Computed values

[r2SCAN+SOC] vanadium molybdenum silicide V2MoSi (Ama2), neutral molybdenum-site vacancy, 32-atom supercell, elemental reference states: formation energy = 3.1 eV
[DFT-LDA] tetragonal FeSi2, cobalt dopant on an iron site, with 25% cobalt: DOS near EF (about ±0.4 eV) = 0.442 states/eV per atom, spin polarisation of the electronic states near the Fermi level = 4.79 %, total spin moment per cell = 0.766 μ_B, largest on-site spin moment = 0.325 μ_B
[DFT (PBEsol)] In2Al2P3As (P3m1): V/N = 23 Å³/atom
[DFT (PBEsol)] ruthenium chromium oxide RuCrO4 (Cmmm), (100) facet, 12.6 Å thick film (remark: doubtful): γ_surf = 1.2 J/m^2
[HISS] CsScCdBr6 (P312), Se substituting for Br, 1 in 18: theoretical E_gap (HOMO-LUMO) = 2.313 eV, total spin moment per cell = 1 μ_B, largest on-site spin moment = 0.670 μ_B
[DFT (PBEsol)] ClSbTe, neutral tellurium-on-chlorine antisite defect in a sheet, 36-atom supercell, elemental reference states: formation energy = 1.9 eV
[DFT (r2SCAN)] Sr2IrAuIn4 intermetallic (Amm2): V/N = 25 Å³/atom
[OFR2] zirconium titanium molybdenum nitride Zr2TiMo3N6 (P312), neutral zirconium-on-molybdenum antisite defect (site 1 of 3), 36 atoms per supercell: DOS near EF (about ±0.4 eV) = 0.334 states/eV per atom
[hybrid DFT (HSE06)] CaMgAuAl intermetallic (C2/m), (001) facet, 22.7 Å thick film (remark: doubtful): DOS near EF (about ±0.2 eV) = 0.357 states/eV per atom
[SOGGA] Sc4SeTe4 (C2/m), phosphorus dopant on a tellurium site (5-fold site), substitution level 1/12 (remark: doubtful: it includes the strain energy of another functional's geometry): ΔE_sub = -0.1 eV
[r2SCAN+rVV10] LiNbFeSn (F-43m), (110) surface, 4.3 Å film (remark: doubtful: it includes the strain energy of another functional's geometry): γ_surf = 1.6 J/m^2
[SevenNet-l3i5 (machine-learned potential)] MgIn2 intermetallic (C2/c) (remark: doubtful): formation enthalpy = -0.1 eV per atom